Calculated properties

crystal	case	functional	remark	energy of the uncleaved crystal above the bulk monoclinic phase (space group P21/c) [meV per cation]
a free-standing (101) film of 8 cation layers cut from polar orthorhombic (Pca21) ZrO2	polar axis c, with 2 × (OH⁻ added on the positive face and H⁺ added on the negative face) per 37 Å² cell	r2SCAN+rVV10	not checked against measurements	34.8
a free-standing (101) film of 2 cation layers cut from tetragonal (P42/nmc) Hf0.5Zr0.5O2	indexed on a 3.6 × 3.6 × 5.2 Å cell, Hf and Zr in alternate planes, with 4 × (O replaced by 2 F) on each face per 45 Å² cell	r2SCAN on r2SCAN+rVV10 geometries	not checked against measurements	114.1
freestanding (011)-oriented HfO$_{2}$ thin film 8 cation layers thick, cut from the ferroelectric orthorhombic Pca2_1 phase	polar axis along c, 1×2 cell, F⁻ adsorption on the positive face and F-for-O substitution on the negative face, 3 of each per 74 Å² cell	one-shot HSE06 on r2SCAN+rVV10 orbitals and geometries	not checked against measurements	71.9